Calculated properties

- Sc2Re3Os in P63/mmc: r2SCAN cell volume per atom 16.9 Å3/atom
- InAlO₃ in Pna2₁: HSE06 cell volume per atom 11.3 Å3/atom
- Ta₄SbSe in P4mm: r2SCAN cell volume per atom 20.0 Å3/atom
- CuNi₂Te₂ in Pmm2: r2SCAN cell volume per atom 17.7 Å3/atom